DFT results

* CdZn2Te2S (space group Cmc21, #36): r2SCAN+rVV10 magnetic moment 0.0 Bohr magnetons per atom
* YIn2Sn (space group P4/mmm, #123): r2SCAN meta-GGA magnetic moment 0.0 Bohr magnetons per atom
* LaCr4Al8 (space group I4/mmm, #139): r2SCAN meta-GGA magnetic moment 0.0 Bohr magnetons per atom
* La4Ti3O12 (space group R-3, #148): HSEsol magnetic moment 0.0 Bohr magnetons per atom
* zinc polonide (space group F-43m, #216): r2SCAN+rVV10 magnetic moment 0.0 Bohr magnetons per atom
* Ag2O3 (space group Fdd2): r2SCAN meta-GGA magnetic moment 0.0 Bohr magnetons per atom
* CuGeON (space group Pmc21, #26): r2SCANh magnetic moment 0.0 Bohr magnetons per atom
* BiScSe3 (space group R3m, #160): rev-vdW-DF2 magnetic moment 0.0 Bohr magnetons per atom